Computed values

formula & system & theory & remark & H − H(separated reactants) at 298 K [kJ/mol] \\
\hline
reactant complex of the gas-phase reaction Ru(cyclo[CHCHCHCHN])(EtCp) + Si(OH)4 → Ru(cyclo[CHCHCHCHN])(OSi(OH)3) + EtCpH & singlet; second reactant: a molecular model of a silanol, in a model with no Si-H; surface modeled: silica; EtCpH: 1-ethylcyclopentadiene & ωB97M-V//ωB97X-D3(BJ) & not checked against measurements & -51.1 \\